Simulation summary

lithium carbide LiC5 [C2/m], spin-orbit: if heavy by r²SCAN with the coupling to phonons -> Sommerfeld constant from r2SCAN with any spin-orbit coupling correction included 3.19 mJ/(mol K²)
Ti-Nb-Cu compound TiNb2Cu [P4/nmm] by r²SCAN with the coupling to phonons -> Sommerfeld constant from r2SCAN with any spin-orbit coupling correction included 18.95 mJ/(mol K²)
scandium sulfide Sc7S8 [Fm-3m], spin-orbit: if heavy by r²SCAN with the coupling to phonons -> Sommerfeld constant from r2SCAN with any spin-orbit coupling correction included 18.93 mJ/(mol K²)
BNV3 [Pnma] by r²SCAN with the coupling to phonons -> Sommerfeld constant from r2SCAN with any spin-orbit coupling correction included 9.11 mJ/(mol K²)